Formula & System & Method & Remark & Result \\
\hline
bare ruthenium(0001) & reaction Ru(EtCp)(NC4H4) → C11H12NRu* + H* (by C-H scission; Ru(EtCp)(NC4H4) = (ethylcyclopentadienyl)(pyrrolyl)ruthenium) at a full inhibitor layer of aniline (bound by aniline → C6H6N* + ½ H2; 1.9 per nm²), lateral cell area: 1.57 nm² & r2SCAN+rVV10 & not checked against measurements; a spectator ligand has slipped on or left its metal; no path to this product was searched; the inhibitors move aside, over an unknown barrier & reaction energy (from the separated reactants to the adsorbed products) -1.86 eV \\
bimolecular surface reaction of Zn(C$_2$H$_5$) and MoF$_6$ adsorbates to Zn(C$_2$H$_5$)F and MoF$_5$ adsorbates on the (110) face of molybdenum & - & r2SCAN+rVV10//rev-vdW-DF2 & this method puts whole depositions too far uphill; an adsorbed state has a lower form, perhaps behind a barrier & reaction energy (each species adsorbed separately) -1.53 eV \\